Calculated properties

InGaAl2P2Sb2 [Cm], (010) surface, 10.4 Å film
functional: r²SCAN
mean NN distance: 2.459 Å
distance between the top and bottom atomic planes of the slab: 9.363 Å
shortest interatomic contact: 2.307 Å

iron metagermanate clinopyroxene [C2/c], (001) face, 10.0 Å thin film
functional: r²SCAN
mean NN distance: 1.791 Å
distance between the top and bottom atomic planes of the slab: 9.014 Å
shortest interatomic contact: 1.710 Å

Ag2Te2Se [C2/m], (100) face, 10.4 Å thin film
functional: GGA-PBEsol
mean NN distance: 2.626 Å
distance between the top and bottom atomic planes of the slab: 8.064 Å
shortest interatomic contact: 2.530 Å

RbICl [P-1], (100) surface, 13.7 Å film
functional: r²SCAN
mean NN distance: 3.020 Å
distance between the top and bottom atomic planes of the slab: 11.55 Å
shortest interatomic contact: 2.767 Å